Q: What does r2SCAN ΔSCF give for Zn(Ti) in anatase TiO₂ (charge 0, atom: O with 1 O at 1.52 Å and 2 Ti at 1.95 to 1.99 Å, 2.6 Å from the defect) (remark: such values missed their lab check; metastable, as the same atoms form a lower defect)?
A: The core-level O 1s binding-energy shift (relative to the perfect crystal) is 2.48 eV, the initial-state part of the O 1s shift (relative to the perfect crystal) is 2.20 eV and the final-state (screening) part of the O 1s shift (relative to the perfect crystal) is 0.28 eV.

Task: estimate the binary-encounter-Bethe (BEB) theory on G0W0 levels//ωB97X-D3(BJ) result for gaseous Ti(vinyl)Cl3 (name: trichloro(vinyl)titanium) (remark: not checked against measurements).
Answer: peak total electron-impact ionization cross section 18.7 Å² and electron energy at the peak of the ionization cross section 71 eV

Task: estimate the r²SCAN result for an O atom (neighbours Zn at 1.89 Å (which has 4 O), Zn at 1.96 Å (4 O), In at 2.14 Å (5 O); 2.31 Å from the defect) at an O vacancy (charge +2; the missing O was bonded to 2 In and 2 Zn; nearest metals Zn at 2.3 Å, In at 2.3 Å, In at 2.3 Å, Zn at 2.8 Å and Zn at 3.2 Å) in amorphous In-Ga-Zn-O (In:Ga:Zn = 1:1:2) (remark: such values missed their lab check; a learned potential made the glass).
Answer: quadrupole coupling C_Q of ¹⁷O 3.38 MHz and field-gradient asymmetry η 0.28

Task: estimate the r2SCAN+rVV10 result for the band of the Si-As stretch of AsH2 bonded to Si (mixed with the motion of the slab's own bonds; one mode per cell) at the reacting site after the step AsH3(g) → AsH2* + H* (at the two atoms of one dimer (bare Si and bare Sn)) on clean, 2×1-reconstructed (001) face of silicon (2.4 nm² per periodic cell) (remark: the product may have lower forms; less sure, as it couples to atoms that were held).
Answer: harmonic wavenumber 399 cm-1 and harmonic wavenumber with D in place of H 411 cm-1

Task: estimate the ωB97M-V//ωB97X-D3(BJ) result for the gas-phase dissociation MgCp(SiMe3)⁺ → MgCp + SiMe3⁺ (remark: not checked against measurements).
Answer: dissociation energy at 0 K 1.30 eV

Task: estimate the r²SCAN result for MgZnO₂ (Pmc2₁) with 6.25% Ta substitution for Mg (1.3×10²¹ cm⁻³) (ordered alloy, periodic array of neutral dopants, at the undoped r2SCAN lattice, site symmetry 1, no spin-orbit coupling) (remark: not checked against measurements; another form is close in energy, and other methods may prefer it).
Answer: shift of the valence band edge on doping (aligned at the host's cores) -0.050 eV, spectral weight kept by the valence band edge 81 % and share of the valence band edge on Ta 0.5 %

Q: What does TASK on r2SCAN geometries give for MgZnO2 (Pmc21) with Al on 12.5% of the Mg sites (2.6×10²¹ cm⁻³) (ordered alloy, periodic array of neutral dopants, at the undoped r2SCAN lattice, no spin-orbit coupling) (remark: not checked against measurements)?
A: The dopant scattering potential for electrons (rms matrix element times cell volume, between states 0.96 Å⁻¹ apart and 1.88 eV from the band edge) is 20 eV Å³.

Q: What does RPBE on rescaled rev-vdW-DF2 geometries give for subsurface F_i in Mo₃Si(110) (Si termination) (fluorine overlayer of 4.4 atoms/nm² (3 per cell), most loosely bound atom at its most stable interstitial site within a depth of 2.15 Å, others left adsorbed) (remark: the same calculation in rev-vdW-DF2 missed its lab check on pure metals)?
A: The energy relative to F on the surface is 5.30 eV.

Q: What does ωB97M-V//ωB97X-D3(BJ) give for the reactant complex of the gas-phase insertion RhCl3 + SiHCl → Rh(SiHCl2)Cl2 (singlet) (remark: not checked against measurements; a ground state's spin is unsure)?
A: The enthalpy at 298 K relative to the separated reactants is -113.4 kJ/mol.

Q: What does GGA-PBEsol give for the band of the antisymmetric deformation of CH3 bonded to Si (6 modes per cell) at the reacting site before the step O-SiMe3* + MgCp2 → O-Mg(C5H5)* + Si(C5H5)Me3 (earlier: SiMe3(NMe2) binds at O-H and loses NMe2 as HNMe2) on (101) surface of α-cristobalite SiO₂ with 4.9 Q³ silanols/nm² (1.6 nm² per periodic cell) (remark: not checked against measurements; rough, from few k-points)?
A: The infrared intensity (per cell, summed over both in-plane directions) is 6.4 km/mol.

Q: What does r2SCAN on HSE06 geometries give for the Y(Zr)–N(O) complex in ZrSiO₄ (space group I4₁/amd, tetragonal) (charge 0, spin 1, about Cs symmetry, nucleus: O with 1 Si at 1.60 Å and 2 Zr at 2.14 to 2.28 Å, 2.7 Å from the atom with the most spin, mean of 2 alike) (remark: in a test radical the isotropic part was over 25% off the all-electron value)?
A: The isotropic ¹⁷O hyperfine coupling a is -2.52 MHz and the axial ¹⁷O hyperfine coupling b (A∥ = a + 2b) is -3.46 MHz.

Task: estimate the HSE06 ΔSCF on r2SCAN+rVV10 geometries result for an As atom (bonded to 3 H, and to Si of the surface) of intact adsorbed AsH3 on bare Si0.5Ge0.5(100), with buckled dimers (p(2×2)) (coverage 0.82 per nm²) (remark: its lab check passed, but had no case like this; one random arrangement of the alloy; its calibration, in a metal, may not carry over; at best metastable, as a reacted form is lower).
Answer: core-level As 3d5/2 binding energy (from the vacuum level of the adsorbate-free surface, calibrated to one measured line) 48.51 eV

Task: estimate the HSE06 on r2SCAN+rVV10 geometries result for layered hexagonal (held flat) ZnO with Si on 2.08% of the cation sites and compensating vacancies on 2.08% of the cation sites (stress-free, one quasi-random Zn46SiO48 cell) (remark: not checked against measurements).
Answer: highest filled level relative to the wurtzite phase's (aligned at the anions) 0.00 eV and lowest empty level relative to the wurtzite phase's (aligned at the anions) 0.03 eV

Q: What does r2SCAN+rVV10 give for the reaction NH3(g) → N(surface) + 3/2 H2(g) on N-covered Rh(100) at a coverage of 10.5 N atoms/nm², starting from the clean surface (1.15 nm² slab cell) (remark: this method missed its lab check; a rebuilt layer, which a real surface needn't reach; its electronic state is in doubt; r2SCAN+rVV10's magnetism here may be an artefact)?
A: The mean reaction energy (from zero up to this coverage) is 0.80 eV.

Q: What does HISS + transition-state theory with a kT/h prefactor give for a Si dangling bond (backed by two Si and one Ge) near the interface of HfO2/SiO2 on Si0.5Ge0.5(001) strained to Si (0.6 Å into the Si0.5Ge0.5 from interface 4, the lower (001) face of Si0.5Ge0.5 against SiO2, total charge +1, reaction: Si-H + H in a bond of the channel → bare Si + H2) (remark: one path at one site in one model; the same calculation in HSE06 missed its lab check)?
A: The log10 of the zero-point-corrected forward rate per second (at 125 °C) is 3.0, the log10 of the zero-point-corrected forward rate per second (at 400 °C) is 7.3, the log10 of the zero-point-corrected reverse rate per second (at 125 °C) is 9.0 and the log10 of the zero-point-corrected reverse rate per second (at 400 °C) is 10.8.

Q: What does r²SCAN give for vacancy-mediated migration of vanadium in Nb₂N (space group P3̄1m, trigonal) (Nb sublattice, paired with V_Nb, rich limits at the elemental references or the onset of spontaneous vacancy formation, other compounds not considered) (remark: this method missed its lab check; diffusion in real samples may be far faster)?
A: The activation energy of diffusion with equilibrium vacancies (Nb-rich) is 5.76 eV and the activation energy of diffusion with equilibrium vacancies (N-rich) is 4.18 eV.

Q: What does r²SCAN give for an O atom (bonded to 1 In and 2 Ga; 2.98 Å from the defect) at interstitial H (charge +1; as a hydroxyl; nearest metals Ga at 2.4 Å, Ga at 2.5 Å, In at 2.6 Å, Ga at 2.9 Å and In at 3.3 Å) in amorphous indium-gallium oxide (1:2 In:Ga) (remark: not checked against measurements; a learned potential made the glass; includes a lasting rearrangement of the glass; without the cell's charged background, about 0.2 eV higher per unit of positive charge; with the core hole its sign may differ)?
A: The initial-state O 1s binding-energy shift (relative to its element's mean in the defect-free film) is 0.34 eV and the initial-state O 1s binding-energy shift (relative to the same atom without the defect) is -0.26 eV.

Task: estimate the LAK on r2SCAN geometries result for an O atom (bonded to 1 In and 3 Zn; 3.21 Å from the defect) at interstitial H (charge -1; as H on metal; nearest metals In at 1.8 Å, Zn at 2.5 Å, Zn at 2.6 Å, Zn at 2.7 Å and Zn at 3.2 Å) in amorphous indium-zinc oxide (1:3 In:Zn) (remark: such values missed their lab check; a learned potential made the glass; usually not the lowest form at this charge).
Answer: quadrupole coupling C_Q of ¹⁷O -2.27 MHz

Q: What does r²SCAN give for an O atom (bonded to 4 In; 2.81 Å from the defect) at interstitial H (charge +1; as a hydroxyl; nearest metals Zn at 2.5 Å, Zn at 2.5 Å, In at 2.7 Å, In at 2.7 Å and In at 2.8 Å) in amorphous indium-zinc oxide (5:1 In:Zn) (remark: not checked against measurements; a learned potential made the glass; without the cell's charged background, about 0.2 eV higher per unit of positive charge; with the core hole its sign may differ)?
A: The initial-state O 1s binding-energy shift (relative to its element's mean in the defect-free film) is 0.09 eV and the initial-state O 1s binding-energy shift (relative to the same atom without the defect) is -0.18 eV.

Task: estimate the DD-r2SCAN result for Si on N's site next to interstitial H in β-Si3N4 (space group P63/m) (on the N site with 3 Si neighbours at a mean 1.73 Å, net spin 0 μB at charge +2 and 1 μB at charge +1, in a metastable form at charge +1) (remark: one charge is never the lowest (negative U); the pair isn't bound at some charges).
Answer: transition level above valence band (+2/+1) 3.45 eV and transition level below conduction band (+2/+1) 3.50 eV

Task: estimate the optB86b-vdW result for a homobilayer of antiparallel GaSe-type GaTe in the AbbA CbbC configuration (stacking notation starts at the bottom, capitals mark anions) (remark: not checked against measurements).
Answer: valence band maximum relative to the vacuum above -5.038 eV and conduction band minimum relative to the vacuum above -4.120 eV

Q: What does r2SCAN+rVV10//rev-vdW-DF2 give for the Al(C₂H₅)₃Cl* → Al(C₂H₅)₃* + Cl* step on a η2-CuAl(001) slab with Al/Cu termination, Miller indices referred to axes b < c < a (remark: this method puts whole depositions too far uphill)?
A: The reaction energy (each species adsorbed separately) is -0.23 eV.

Task: estimate the r²SCAN result for CoAl (space group Pm3̄m, cubic) ([100] tensile test at a constant confining pressure of 4 GPa, other stresses relaxed, stress and strain measured from the hydrostatically compressed state) (remark: run without spin, though a magnetic state lies lower at the highest stress; past the first instability in r2SCAN).
Answer: distance between the Co-Co neighbours that the load stretches most (at 27.5% tensile strain) 3.572 Å, distance between the Co-Co neighbours that the load stretches most (at 30% tensile strain) 3.642 Å, distance between the Co-Co neighbours that the load stretches most (at 32.5% tensile strain) 3.712 Å, distance between the Co-Co neighbours that the load stretches most (at 35% tensile strain) 3.783 Å, distance between the Co-Co neighbours that the load stretches most (at 37.5% tensile strain) 3.853 Å and distance between the Co-Co neighbours that the load stretches most (at 40% tensile strain) 3.923 Å

Q: What does optB88-vdW//rev-vdW-DF2 give for AlH3(N(CH3)3) adsorbed on Al/Ir-terminated IrAl(110) precovered with 9.8 F per nm² (slab cell with a surface area of 1.02 nm²) (remark: the same calculation in rev-vdW-DF2 missed its lab check on clean surfaces; the surface itself rearranges; a bond is so stretched that an adsorbate may be little more than its pieces; the layer rearranges into a lower form than its reference; it may split as it lands; the layer has a lower arrangement that the search missed; the search may have missed a lower arrangement of the layer; may include a further rebuilding of the surface)?
A: The adsorption energy (negative if bound) is -4.93 eV.

Q: What does CCSD(T)//ωB97X-D3(BJ) give for the gas-phase dissociative ionization e⁻ + LaCl3(NHMe2) → LaCl2(NHMe2)⁺ + Cl + 2 e⁻ (remark: not checked against measurements)?
A: The thermochemical threshold energy at 0 K is 10.65 eV.

Q: What does r2SCAN+rVV10 give for the reaction P-O + H2S → P-SH + H-O of one molecule with one P-O bond in phosphosilicate glass with one P to eight Si (modelled as Si32P4O74) (lowest found in a search over such bonds) (remark: this method missed its lab check on reaction energies; the glass is a bond-switching model)?
A: The reaction energy (from the free gas and the empty glass, negative if favourable) is -0.16 eV.

Q: What does r²SCAN give for Cl diffusion along the fcc Cu Σ3[11̄0](111) STGB (remark: this method missed its lab check)?
A: The segregation energy from its most stable site in bulk Cu (negative if bound) is 0.01 eV.

Q: What does HISS give for interstitial H in amorphous In-Sn-Zn-O with an In:Sn:Zn atomic ratio of 3:1:2 (average over sites) (remark: a learned potential made the glass; not checked against measurements)?
A: The transition level below conduction band (+1/-1, counting only the hydride at -1) is -0.85 eV.

Task: estimate the r²SCAN result for the Cu-O pair (Cu on Ru's site and interstitial O) in Ru (space group P6₃/mmc, hexagonal) (supercell of 96 sites, pair distance 2.83 Å, 3 shared host neighbours, O with 4 neighbouring Ru).
Answer: shortest O-Ru distance 1.87 Å

Q: What does rev-vdW-DF2 give for the NbI₅* + H* → NbI₄* + HI* step on Si-terminated NbSi₂(101̄2) bearing a H precoverage of 9.8 atoms per nm² (slab cell with a surface area of 1.53 nm²) (remark: this method missed its lab check on clean surfaces' barriers; the surface itself rearranges; the layer rearranges into a higher form than its reference, and a lower one may exist; the barrier may be too high, as the path starts above the reactants' lowest state)?
A: The activation barrier from the separately adsorbed reactants is 1.80 eV.

Q: What does DD-r2SCAN give for Sn on Ga's site next to a vacancy of In in InGaZnO4 (space group P2/m) (with its cations ordered, on the In site with 6 O neighbours at a mean 2.19 Å, net spin 1 μB at charge -1 and 0 μB at charge -2) (remark: the same atoms are lower as another defect)?
A: The mass-weighted displacement ΔQ between the charge states (-1/-2) is 3.03 amu^½ Å and the largest displacement of an atom between the charge states (-1/-2) is 0.19 Å.

Q: What does rev-vdW-DF2 with HSE06 band edges give for Mn(Cd) in zincblende CdTe (atoms exchanged with reservoirs of the pure elements) (remark: not checked against measurements)?
A: The formation energy with Fermi level in mid gap is 0.53 eV and the most stable charge with Fermi level in mid gap is 0.00 e.